r2SCAN predicts that tetragonal Ba₂CuF₆ [I4/mmm] has a magnetization M of 0.00 μB/atom.
r2SCAN+U predicts that beta-CrAsO₄ has a magnetization M of 0.50 μB/atom.
r2SCAN+U predicts that cubic NbV₂O₇ [Pa3̄] has a magnetization M of 0.10 μB/atom.
r2SCAN predicts that Gd2Ti2O7 [C2/m] has a magnetization M of 0.00 μB/atom.